formation of NH2* and HF* from NH3* and F* on the Si-terminated (021) surface of C49-TiSi2 (lattice constants a < c < b) | r2SCAN+rVV10//rev-vdW-DF2 (remark: the same calculation in rev-vdW-DF2 missed its lab check) | ΔE‡ from the separately adsorbed reactants 1.00 eV
elementary step *RuF5 + *SiH3 → *RuF4 + *SiH3F on the Ru(0001) surface | r2SCAN+rVV10//rev-vdW-DF2 (remark: the same calculation in rev-vdW-DF2 missed its lab check; a lower path, on which other bonds change too, may exist; a reactant or product has no intact minimum; further bonds break past the saddle) | ΔE‡ from the separately adsorbed reactants 1.02 eV